Simulation summary

When SrPS4 [P-1] is calculated with r2SCAN+SOC, the valence-band spin splitting Δv is 0.00 meV, the valence-band linear Rashba/Dresselhaus spin-splitting coefficient is 0.00 eV Å, the CB spin splitting is 0.00 meV and the conduction-band spin-splitting coefficient α is 0.00 eV Å.
When SrCu(TeO3)2 [C2/c] is calculated with r2SCAN+U, the principal EFG component Vzz at the Sr site is -2.57 ×10²¹ V/m², the Sr quadrupolar asymmetry parameter ηQ is 0.23, the magnitude of e²qQ/h at the Sr site is 18.9 MHz, the highest ν_NQR(Sr) is 3.14 MHz, the principal EFG component Vzz at the Cu site is -7.67 ×10²¹ V/m² and the Cu quadrupolar asymmetry parameter ηQ is 0.09.